First-principles data

| crystal | case | method | remark | result |
|---|---|---|---|---|
| amorphous In-Ga-O with In:Ga = 2:1 | Ga atom (bonded to 4 O at 1.81 to 1.88 Å) (the higher in coupling of 2 such), quenched structure 1, no defects | DFT-r2SCAN | such values missed their lab check; a learned potential made the glass | quadrupole coupling C_Q of ⁷¹Ga 25.7 MHz; field-gradient asymmetry η 0.33 |
| hydroxylated wurtzite ZnO(0001) slab carrying 5.6 bridging OH groups per square nanometer | band of the O-H stretch of OH bonded to three Zn (3 modes per cell) at the reacting site before the step O-H* + MoO2Cl2 → O-MoO2Cl* + HCl, 1.1 nm² per periodic cell | r2SCAN+rVV10 | such values missed their lab check in r2SCAN+rVV10; the slab has an unscreened polarization field | harmonic wavenumber (intensity-weighted mean) 3798 cm-1; anharmonic wavenumber (Morse estimate) 3607 cm-1; harmonic wavenumber with D in place of H 2765 cm-1 |
| initially clean Pt(110) after adsorption of 6.9 Cl atoms per nm² | removal of one surface atom as PtCl(g), 0.87 nm² slab cell | RPBE//r2SCAN+rVV10 | not checked against measurements; an upper bound | removal energy (at the easiest site found, with any ligands taken from the surface) 3.66 eV |
| EtOH adsorbed on a free monolayer of MoS2 | coverage 0.72 per nm², intact | r2SCAN+rVV10 | - | net Bader charge on the adsorbate 0.00 e; vacuum level shift on adsorption -0.08 eV |
| O vacancy with 2 neighboring O replaced by 2 N, near the a-Al2O3/a-InGaZnO4 interface | a-Al2O3 side of interface 1, d = 1.2 Å | DFT-HSE06 | one site in one model; the glass itself may hold the carrier; the defect moves or rebonds away from this site; includes a wider rearrangement of the stack; an unsure charge correction; this method missed its lab check | transition level above valence band of amorphous InGaZnO4 (+4/+3) 0.90 eV |
| adsorbed CH3C(CH2)NC on Ni/Si-terminated NiSi(111) | - | optB88-vdW//rev-vdW-DF2 | the same calculation in rev-vdW-DF2 missed its lab check; the surface itself rearranges | formation energy (against CH4(g), NH3(g) and H2(g)) 3.99 eV |
| dissociation of adsorbed Mo(NH)Br3 into adsorbed Mo(NH)Br2 and Br on Mo/N-terminated β-Mo2N(001) | - | harmonic transition-state theory on rev-vdW-DF2 | this method missed its lab check on barriers; the program warned about an electronic state | log10 of the forward rate constant in s⁻¹ (200 °C) 10.1; log10 of the forward rate constant in s⁻¹ (300 °C) 10.6; log10 of the forward rate constant in s⁻¹ (400 °C) 10.9; log10 of the backward rate constant in s⁻¹ (300 °C, per site at unit coverages) 10.3 |
| amorphous In-Zn-O with In:Zn = 1:3 | Zn atom (bonded to 4 O at 1.88 to 2.12 Å), quenched structure 3, no defects | DFT-r2SCAN | such values missed their lab check; a learned potential made the glass | quadrupole coupling C_Q of ⁶⁷Zn 35.1 MHz; field-gradient asymmetry η 0.69 |
| MoO2(C2H5)I/Mo(110) adsorption system | - | rev-vdW-DF2 | - | Mo-H bond length within the adsorbate 2.11 Å; C-H bond length within the adsorbate 1.15 Å; Mo-I bond length within the adsorbate 3.02 Å; longest Mo-O bond length within the adsorbate 2.25 Å |
| aqueous [Ru(SO4)(OH)(H2O)4] | octahedral, doublet, ligand bound by 1 sulfuryl O; ligand, in any protonation state: sulfate | ωB97M-V/SMD//B3LYP-D4 with no outer waters | - | intrinsic atomic orbital charge on Ru 1.33 e; intrinsic atomic orbital charge on the SO4 ligand -1.48 e; mean intrinsic atomic orbital charge per water ligand 0.15 e; intrinsic atomic orbital charge on the hydroxide ligand -0.47 e; intrinsic atomic orbital charge on the most positive H 0.448 e; spin population on Ru 0.85 |
| O vacancy in amorphous In–Ga–Zn–O with a cation ratio In:Ga:Zn of 4:2:3 | sample #5, 168 atoms | r2SCAN + transition-state theory | a learned potential made the glass; not checked against measurements | log10 of the defect's diffusivity in cm²/s (at 100 °C, Fermi level at the conduction band minimum, with trapping at charge 0) -20.8; log10 of the defect's diffusivity in cm²/s (at 200 °C, Fermi level at the conduction band minimum, with trapping at charge 0) -16.8; log10 of the defect's diffusivity in cm²/s (at 300 °C, Fermi level at the conduction band minimum, with trapping at charge 0) -14.1; log10 of the defect's diffusivity in cm²/s (at 400 °C, Fermi level at the conduction band minimum, with trapping at charge 0) -12.2 |
| gas-phase dissociation AlEt2 → AlEt + C2H5 | - | ωB97M-V//ωB97X-D3(BJ) | not checked against measurements | bond dissociation energy at 0 K 1.54 eV |